Computed values

Q: What does GGA-PBE give for Mn₂Co₃Ge in P6₃/mmc?
A: The net spin moment is 0.00 μ_B/atom.

Task: estimate the r²SCAN+U result for CsK2CoF6 in P-1 (remark: the magnetic order is undecided).
Answer: net spin moment 0.00 μ_B/atom

Q: What does r²SCAN+D4 give for BiSb in Imm2?
A: The net spin moment is 0.00 μ_B/atom.

Task: estimate the r²SCAN+rVV10 result for K₂TeI₆ in R-3.
Answer: net spin moment 0.00 μ_B/atom